Simulation summary

With ωB97M-V/SMD//B3LYP-D4, we obtain for the second transition state in the aqueous cleavage of the Si-B bond of SiF3-BH3⁻ (a cluster model of boron-doped silicon) by HF2⁻ (3 further explicit waters, etchant at 1 mol/L, associative path; at this point: H transfer) (remark: continuum solvation is poor at so high a charge) a Wiberg bond index (WBI) for the Si-B bond to the departing group of 0.73, a net atomic charge of the silicon centre from intrinsic atomic orbitals of 1.80 e and an intrinsic atomic orbital (IAO) charge of the departing boron of -0.75 e.
Calculations on the first intermediate in the aqueous cleavage of the Si-B bond of SiF3-BH3⁻ (a cluster model of boron-doped silicon) by HF (3 further explicit waters, etchant at 1 mol/L, associative path; at this point: adduct) with ωB97M-V/SMD//B3LYP-D4 yield a Wiberg bond index (WBI) for the Si-B bond to the departing group of 0.96, a net atomic charge of the silicon centre from intrinsic atomic orbitals of 1.73 e and an intrinsic atomic orbital (IAO) charge of the departing boron of -0.84 e.
Calculations on the second intermediate in the aqueous cleavage of the Si-B bond of SiF3-BH3⁻ (a cluster model of boron-doped silicon) by OH⁻ (3 further explicit waters, etchant at 1 mol/L, associative path; at this point: adduct) with ωB97M-V/SMD//B3LYP-D4 (remark: continuum solvation is poor at so high a charge) yield a Wiberg bond index (WBI) for the Si-B bond to the departing group of 0.31, a net atomic charge of the silicon centre from intrinsic atomic orbitals of 1.94 e, an intrinsic atomic orbital (IAO) charge of the departing boron of -0.37 e and a WBI of the newly formed Si–O bond of 0.77.